Computed values

| Formula | Space group | System | Method | Lattice constant a [Å] | c [Å] | Average bond length at the dopant site (6 nearest neighbors) [Å] | Relative change in volume per atom [%] |
|---|---|---|---|---|---|---|---|
| MgCdSn2O6 | R3 | Al substituting for Mg, 1 in 4 | GGA-PBEsol | 5.410 | 14.26 | 1.998 | -0.696 |